[SevenNet-l3i5 (machine-learned potential)] monoclinic Pb3S6Sn2Zn in C2/m, #12: lowest q = 0 optical phonon frequency ν_opt (minus sign if imaginary) = -84.25 cm-1
[PET-OMat-S+D3(BJ) (machine-learned potential)] trigonal CaO8Re2 in P-3m1, #164 (remark: without LO-TO splitting): highest phonon wavenumber at q = 0 (without LO–TO splitting) = 1006 cm-1
[DFT (LDA)] C2MgN2S2 in P21/c: electron effective mass m* = 1.06 m0
[DFT (r2SCAN)] rhombohedral MgO8Sc4Zn in R3m, #160: formation enthalpy = -3.4 eV atom⁻¹
[SevenNet-0 (machine-learned potential)] CoAuP in P4/nmm: formation enthalpy = -0.2 eV atom⁻¹
[hybrid DFT (HSE06)] Ti2MoPd in P4/mmm: density of electronic states g(E) within roughly 0.2 eV on either side of the Fermi level = 0.494 states/eV per atom, average band velocity magnitude at EF = 4.616 10⁵ m/s
[HSE12s] InGa5AlSb7 in R3m: calculated lowest direct band-gap energy E_dir = 0.670 eV
[AM05] triclinic AsIn3Te4Zn in P1, #1 (remark: doubtful: it includes the strain energy of another functional's geometry): formation enthalpy = -0.3 eV atom⁻¹